Simulation summary

HfI4 on clean Ru(0001) (0.99 intact molecules per nm²) was studied in r²SCAN+rVV10 (remark: partly dissociated, with a bond stretched by over 18%), where its surface preparation energy (distortion to the adsorption geometry) equals 0.22 eV, its distortion energy of the adsorbate, E_dist,ads equals 4.49 eV, its interaction term of the adsorption energy, with adsorbate and surface in their deformed geometries equals -10.32 eV, its nonlocal dispersion contribution to the adsorption energy equals -1.41 eV, its ΔZPVE upon adsorption equals 0.01 eV and its ω_max of the adsorbate (harmonic) equals 249 1/cm. Within r²SCAN+rVV10, aniline adsorbed on Si(100)-(2×1), with one F on each dimer atom (0.85 intact molecules per nm²) is found to have a surface preparation energy (distortion to the adsorption geometry) of 0.05 eV, a distortion energy of the adsorbate, E_dist,ads of 0.01 eV, an interaction term of the adsorption energy, with adsorbate and surface in their deformed geometries of -0.61 eV and a nonlocal dispersion contribution to the adsorption energy of -0.26 eV. Within r²SCAN+rVV10, Si2Cl6 on clean monoclinic HfO2(-111) (0.76 intact molecules per nm²) (remark: at best metastable, as a reacted form is lower in r2SCAN+rVV10) is found to have a surface preparation energy (distortion to the adsorption geometry) of 1.70 eV, a distortion energy of the adsorbate, E_dist,ads of 3.39 eV, an interaction term of the adsorption energy, with adsorbate and surface in their deformed geometries of -7.57 eV and a nonlocal dispersion contribution to the adsorption energy of -0.84 eV. Within r²SCAN+rVV10, Sn(NMe2)4 adsorbed on amorphous InGaZnO4 with 6.9 OH per nm² (0.86 intact molecules per nm²) (remark: one small patch, and a learned potential made the glass; the surface is metastable, as it has a lower form; at best metastable, as a reacted form is lower in r2SCAN+rVV10) is found to have a surface preparation energy (distortion to the adsorption geometry) of 1.67 eV, a distortion energy of the adsorbate, E_dist,ads of 1.24 eV, an interaction term of the adsorption energy, with adsorbate and surface in their deformed geometries of -5.41 eV and a nonlocal dispersion contribution to the adsorption energy of -1.08 eV. Within r²SCAN+rVV10, NH2 adsorbed on amorphous SiO2 (OSiMe3: 2.1 nm⁻², OH: 2.1 nm⁻²) (0.69 intact molecules per nm²) (remark: distant slab atoms move, so it may depend on the cell's size; one small patch, and a learned potential made the glass; the surface is metastable, as it has a lower form; at best metastable, as a reacted form is lower in r2SCAN+rVV10) is found to have a surface preparation energy (distortion to the adsorption geometry) of 0.18 eV, a distortion energy of the adsorbate, E_dist,ads of 0.00 eV, an interaction term of the adsorption energy, with adsorbate and surface in their deformed geometries of -0.80 eV, a nonlocal dispersion contribution to the adsorption energy of -0.10 eV, a ΔZPVE upon adsorption of 0.10 eV and an ω_max of the adsorbate (harmonic) of 3484 1/cm. Within r²SCAN+rVV10, CO/a-Al2O3 with 7.2 surface OH groups per nm² (0.90 intact molecules per nm²) (remark: one small patch, and a learned potential made the glass; the surface is metastable, as it has a lower form) is found to have a surface preparation energy (distortion to the adsorption geometry) of 0.12 eV, a distortion energy of the adsorbate, E_dist,ads of 0.00 eV, an interaction term of the adsorption energy, with adsorbate and surface in their deformed geometries of -0.52 eV, a nonlocal dispersion contribution to the adsorption energy of -0.11 eV, a ΔZPVE upon adsorption of 0.05 eV and an ω_max of the adsorbate (harmonic) of 2229 1/cm. SiH3(NMe2) adsorbed on fluorinated bixbyite In2O3(111), with 3.4 bridging F per nm² (0.56 intact molecules per nm²) was studied in r²SCAN+rVV10 (remark: at best metastable, as a reacted form is lower in r2SCAN+rVV10; a bond of the surface opens), where its surface preparation energy (distortion to the adsorption geometry) equals 0.38 eV, its distortion energy of the adsorbate, E_dist,ads equals 0.21 eV, its interaction term of the adsorption energy, with adsorbate and surface in their deformed geometries equals -1.92 eV and its nonlocal dispersion contribution to the adsorption energy equals -0.47 eV. Within r²SCAN+rVV10, adsorption system of NH on hydroxylated ZrO2(-111) (monoclinic phase), 4.5 bridging OH nm^-2 (0.75 intact molecules per nm²) is found to have a surface preparation energy (distortion to the adsorption geometry) of 0.64 eV, a distortion energy of the adsorbate, E_dist,ads of 0.01 eV, an interaction term of the adsorption energy, with adsorbate and surface in their deformed geometries of -2.76 eV, a nonlocal dispersion contribution to the adsorption energy of -0.14 eV, a ΔZPVE upon adsorption of 0.23 eV and an ω_max of the adsorbate (harmonic) of 3450 1/cm. Within r²SCAN+rVV10, Si(OEt)4 adsorbed on bare InP(110) (0.68 intact molecules per nm²) is found to have a surface preparation energy (distortion to the adsorption geometry) of 0.18 eV, a distortion energy of the adsorbate, E_dist,ads of 0.30 eV, an interaction term of the adsorption energy, with adsorbate and surface in their deformed geometries of -1.95 eV and a nonlocal dispersion contribution to the adsorption energy of -0.66 eV. SiCl4 adsorbed on bare hexagonal La2O3(0001) (coverage 0.83 per nm², intact) was studied in r²SCAN+rVV10 (remark: at best metastable, as a reacted form is lower in r2SCAN+rVV10), where its surface preparation energy (distortion to the adsorption geometry) equals 1.15 eV, its distortion energy of the adsorbate, E_dist,ads equals 2.42 eV, its interaction term of the adsorption energy, with adsorbate and surface in their deformed geometries equals -5.32 eV, its nonlocal dispersion contribution to the adsorption energy equals -0.45 eV, its ΔZPVE upon adsorption equals 0.02 eV and its ω_max of the adsorbate (harmonic) equals 782 1/cm. GaMe3 adsorbed on TiN(111), with a full layer of O in the places of the next N, and H on one O in three (coverage 1.08 per nm², intact) was studied in r²SCAN+rVV10 (remark: an idealized termination), where its surface preparation energy (distortion to the adsorption geometry) equals 0.15 eV, its distortion energy of the adsorbate, E_dist,ads equals 0.48 eV, its interaction term of the adsorption energy, with adsorbate and surface in their deformed geometries equals -1.79 eV and its nonlocal dispersion contribution to the adsorption energy equals -0.44 eV. Within r²SCAN+rVV10, Cu(acac)2 adsorbed on bare Cu(111) (0.67 intact molecules per nm²) is found to have a surface preparation energy (distortion to the adsorption geometry) of 0.24 eV, a distortion energy of the adsorbate, E_dist,ads of 1.37 eV, an interaction term of the adsorption energy, with adsorbate and surface in their deformed geometries of -3.54 eV and a nonlocal dispersion contribution to the adsorption energy of -1.21 eV. SiH3(NiPr2) on mixed F/NH-terminated β-Si3N4(0001), 6.0 F and 6.0 NH per nm² (0.67 intact molecules per nm²) was studied in r²SCAN+rVV10, where its surface preparation energy (distortion to the adsorption geometry) equals 0.01 eV, its distortion energy of the adsorbate, E_dist,ads equals 0.02 eV, its interaction term of the adsorption energy, with adsorbate and surface in their deformed geometries equals -0.60 eV and its nonlocal dispersion contribution to the adsorption energy equals -0.39 eV. Within r²SCAN+rVV10, butanal adsorbed on bare monoclinic WO3(001) (coverage 0.92 per nm², intact) is found to have a surface preparation energy (distortion to the adsorption geometry) of 0.21 eV, a distortion energy of the adsorbate, E_dist,ads of 0.05 eV, an interaction term of the adsorption energy, with adsorbate and surface in their deformed geometries of -1.68 eV and a nonlocal dispersion contribution to the adsorption energy of -0.35 eV. COS adsorbed at the bare (101) facet of anatase-phase TiO2 (0.86 intact molecules per nm²) was studied in r²SCAN+rVV10, where its surface preparation energy (distortion to the adsorption geometry) equals 0.05 eV, its distortion energy of the adsorbate, E_dist,ads equals 0.01 eV, its interaction term of the adsorption energy, with adsorbate and surface in their deformed geometries equals -0.56 eV, its nonlocal dispersion contribution to the adsorption energy equals -0.19 eV, its ΔZPVE upon adsorption equals 0.02 eV and its ω_max of the adsorbate (harmonic) equals 2085 1/cm. Within r²SCAN+rVV10, acetone adsorbed on diamond(100)-(2×1), with one H on each dimer atom (0.99 intact molecules per nm²) is found to have a surface preparation energy (distortion to the adsorption geometry) of 0.00 eV, a distortion energy of the adsorbate, E_dist,ads of 0.00 eV, an interaction term of the adsorption energy, with adsorbate and surface in their deformed geometries of -0.33 eV and a nonlocal dispersion contribution to the adsorption energy of -0.24 eV. WOCl4 on an unpassivated Ge(100) wafer surface, p(2×2) with buckled dimers (0.78 intact molecules per nm²) was studied in r²SCAN+rVV10 (remark: at best metastable, as a reacted form is lower in r2SCAN+rVV10), where its surface preparation energy (distortion to the adsorption geometry) equals 0.51 eV, its distortion energy of the adsorbate, E_dist,ads equals 1.85 eV, its interaction term of the adsorption energy, with adsorbate and surface in their deformed geometries equals -3.90 eV, its nonlocal dispersion contribution to the adsorption energy equals -0.51 eV, its ΔZPVE upon adsorption equals 0.00 eV and its ω_max of the adsorbate (harmonic) equals 962 1/cm. Within r²SCAN+rVV10, hexafluorobutadiene adsorbed on 4H-SiC(0001), with one OH on each top Si atom (1.02 intact molecules per nm²) (remark: an idealized termination) is found to have a surface preparation energy (distortion to the adsorption geometry) of 0.01 eV, a distortion energy of the adsorbate, E_dist,ads of 0.06 eV, an interaction term of the adsorption energy, with adsorbate and surface in their deformed geometries of -0.58 eV and a nonlocal dispersion contribution to the adsorption energy of -0.35 eV. Within r²SCAN+rVV10, EtCOOH adsorbed on bare Mo(110) (0.89 intact molecules per nm²) is found to have a surface preparation energy (distortion to the adsorption geometry) of 0.20 eV, a distortion energy of the adsorbate, E_dist,ads of 3.74 eV, an interaction term of the adsorption energy, with adsorbate and surface in their deformed geometries of -5.96 eV and a nonlocal dispersion contribution to the adsorption energy of -0.48 eV. Within r²SCAN+rVV10, Al(NMe2)3 adsorbed on a free monolayer of MoS2 (0.72 intact molecules per nm²) is found to have a surface preparation energy (distortion to the adsorption geometry) of 0.00 eV, a distortion energy of the adsorbate, E_dist,ads of 0.03 eV, an interaction term of the adsorption energy, with adsorbate and surface in their deformed geometries of -0.80 eV and a nonlocal dispersion contribution to the adsorption energy of -0.59 eV. HfCl4 adsorbed on GaN(10-10) carrying a single OH on every top-layer Ga and a single H on every top-layer N (1.01 intact molecules per nm²) was studied in r²SCAN+rVV10, where its surface preparation energy (distortion to the adsorption geometry) equals 0.74 eV, its distortion energy of the adsorbate, E_dist,ads equals 1.32 eV, its interaction term of the adsorption energy, with adsorbate and surface in their deformed geometries equals -4.61 eV, its nonlocal dispersion contribution to the adsorption energy equals -0.53 eV, its ΔZPVE upon adsorption equals 0.02 eV and its ω_max of the adsorbate (harmonic) equals 359 1/cm. Within r²SCAN+rVV10, tBuCOOH adsorbed on Si0.5Ge0.5(100)-(2×1), with one H on each dimer atom (0.82 intact molecules per nm²) (remark: one random arrangement of the alloy; at best metastable, as a reacted form is lower in r2SCAN+rVV10) is found to have a surface preparation energy (distortion to the adsorption geometry) of 0.01 eV, a distortion energy of the adsorbate, E_dist,ads of 0.02 eV, an interaction term of the adsorption energy, with adsorbate and surface in their deformed geometries of -0.44 eV and a nonlocal dispersion contribution to the adsorption energy of -0.28 eV. atomic H adsorbed on bare Co(0001) (coverage 1.19 per nm²) was studied in r²SCAN+rVV10, where its surface preparation energy (distortion to the adsorption geometry) equals 0.02 eV, its interaction term of the adsorption energy, with adsorbate and surface in their deformed geometries equals -3.02 eV, its nonlocal dispersion contribution to the adsorption energy equals -0.04 eV, its ΔZPVE upon adsorption equals 0.18 eV and its ω_max of the adsorbate (harmonic) equals 1181 1/cm. H2S adsorbed on bare Pd(111) (coverage 0.95 per nm², intact) was studied in r²SCAN+rVV10, where its surface preparation energy (distortion to the adsorption geometry) equals 0.02 eV, its distortion energy of the adsorbate, E_dist,ads equals 0.00 eV, its interaction term of the adsorption energy, with adsorbate and surface in their deformed geometries equals -1.11 eV, its nonlocal dispersion contribution to the adsorption energy equals -0.23 eV, its ΔZPVE upon adsorption equals 0.06 eV and its ω_max of the adsorbate (harmonic) equals 2579 1/cm.